With HSE06 on r2SCAN+rVV10 geometries, we obtain for vacancy-compensated Al-doped Pca2₁ HfO₂, Al on 6.25% of cation sites and vacancies on 1.56% of O sites (film orientation (111), biaxial strain +1%, one Hf₃₀Al₂O₆₃ SQS, switching path: uniform, via Pbcm, oxygen through the cation planes) (remark: not checked against measurements) a ΔEsw (switching barrier) of 193.0 meV per formula unit.

Calculations on Gd- and Nb-codoped o-HfO₂ (Pca2₁), Gd at 12.5% and Nb at 12.5% of the cation sublattice (no applied stress, one quasirandom Hf₂₄Gd₄Nb₄O₆₄ supercell, single-domain homogeneous reversal, Pbcm-mediated, O crossing from one side of the cation planes to the other) with r2SCAN+rVV10 (remark: not checked against measurements) yield a ΔEsw (switching barrier) of 132.3 meV per formula unit, an energy difference between the reversed and initial states at fixed dopant positions of 0.9 meV per formula unit and a half the switched polarization along c of 67.1 μC/cm2.